Computed values

formula  space group  case  functional  remark  result
lanthanum gallium selenide LaGaSe2  P21  -  TASK  -  hole eff. mass (directional harmonic avg.) 0.568 m₀
Sn3As2Se5S  P1  -  PBEsol  -  maximum phonon frequency at Γ (simulation cell) 313.3 cm^-1; formation energy referenced to the P-3 phases of Sn3As2S6 and Sn3As2Se6 0.469 meV per atom
Ru-Ir compound Ru3Ir  Pmm2  -  r²SCAN+rVV10  -  average DOS within approximately ±0.2 eV of the Fermi level 0.766 states/eV per atom; average Fermi velocity 6.129 10⁵ m/s; polarization-averaged intraband plasma energy 8.344 eV; mean ρ_0 × λ over crystal directions 4.984 10⁻¹⁶ Ω m²
RuWCN  Amm2  -  HSE06  -  ΔE_f 0.2 eV atom⁻¹
tantalum titanium carbide Ta2TiC3  P4/nmm  -  PBEsol  -  ΔE_f -0.8 eV atom⁻¹
Bi2VSbO8  I-4  at 5 GPa  r2SCAN  without LO-TO splitting  highest phonon wavenumber at q = 0 (without LO–TO splitting) 804 cm^-1
La-Pd-Zn compound LaPd4Zn  Cmmm  -4.5% biaxial strain in the (100) plane  r2SCAN  without LO-TO splitting  highest phonon wavenumber at q = 0 (without LO–TO splitting) 271 cm^-1
ordered In0.125Ga0.375Al0.5P  R3m  -  HSE06  -  calculated smallest direct gap 2.282 eV; hole eff. mass (directional harmonic avg.) 0.395 m₀
ordered Sn0.5Si1.5GeC  Pmm2  -  r2SCAN  -  average DOS within approximately ±0.2 eV of the Fermi level 0.292 states/eV per atom
sodium rhodium selenide NaRhSe2  R-3m  on the lattice of NaRhS2  r2SCAN  without LO-TO splitting  highest phonon wavenumber at q = 0 (without LO–TO splitting) 275 cm^-1
MgIrNiGa  I-4m2  -  r2SCAN  -  calculated band gap E_g 0.0 eV
Ca5Mg  P4/mmm  -  PBEsol  -  cell volume per atom 37 Å³/atom